Calculated properties

Calculations on K2NaAlP2 (Ibam) with derived from HSE06 under pressure (with r2SCAN+rVV10's cells and pressures) yield a magnitude of the band gap volume deformation potential (HSE06) of 6.02 eV. Calculations on Rb2LiGaBr6 (Fm-3m) with derived from HSE06 under pressure (with r2SCAN+rVV10's cells and pressures) yield a magnitude of the band gap volume deformation potential (HSE06) of 0.43 eV. Calculations on K2HgSn (Cmcm) with derived from HSE06 under pressure (with r2SCAN's cells and pressures) yield a magnitude of the band gap volume deformation potential (HSE06) of 0.85 eV.